Simulation summary

Formula, Symmetry, Case, Theory, Remark, Result
B4N2PAs, Cm, -, GGA-PBEsol, -, volume 9.2 Å^3/atom
Rb2Pb3Te5, C2/m, -, GGA-PBEsol, -, bulk modulus K 18 GPa
HfZr5C6, C2/m, -, HSE, -, computed band-gap energy 0.00 eV
BaY2Se3, P-3m1, P-3m1 order, DFT-LDA, doubtful: it includes the strain energy of another functional's geometry, formation energy per atom -1.92 eV/atom
CsKCa2Sb2, P4mm, on the lattice of CsKCa2Bi2, MVS, -, median ħω of optical transitions 4.216 eV
Rb4HgP2, R-3m, -, GGA-PBEsol, -, c33 38.22 GPa; c44 5.28 GPa; Poisson's ratio (Voigt–Reuss–Hill average) 0.294; longitudinal sound speed in the polycrystalline material 2.668 km s⁻¹; transverse acoustic velocity vT in polycrystalline form 1.440 km s⁻¹; Debye temperature (elastic) 141.2 K
Hf2Zr2Pt3Au, Pmm2, -, HSE, -, density of states N(E) averaged over approximately EF ± 0.4 eV 0.697 states/eV per atom
Ag3AuHg2O8, P-1, -, TASK, doubtful, reciprocal of the direction-averaged inverse hole effective mass 3.119 m₀
C2H6Hg2O6Se2, C2/c, at 6 GPa, RS-DDH, -, computed band-gap energy 3.94 eV
CsK2MnSe4, I-42m, spins 120° spiral, HSE, -, magnetic moment 0.00 μB/atom
FeNiSe, P-3m1, -, LDA (VWN), -, density of states N(E) averaged over approximately EF ± 0.2 eV 0.799 states/eV per atom; electron spin polarization in an energy window around EF -16.55 %; maximum atom-resolved spin moment 2.485 Bohr magnetons
MnCoSn2, P6/mmm, spins 120° order, r²SCAN, doubtful: the cell may not be fully relaxed, energy relative to the solution from a ferromagnetic initial guess -77.77 meV per Mn atom